DFT results

Compound & Symmetry & System & Theory & EA [eV] \\
\hline
Cu2CrSe4 & I-42m & 2D sheet, layer count 3 & HLE17 & 6.45 \\
BeZnGe2As4 & I-4 & (100) surface, 11.0 Å film & SOGGA & 4.29 \\
(100) Pb5CdS6 surface & C2/m & 10.1 Å thick & r2SCAN & 4.37 \\
(11-20) RbMgIrCl6 surface & P312 & 6.3 Å thick & HSE06 & 4.89 \\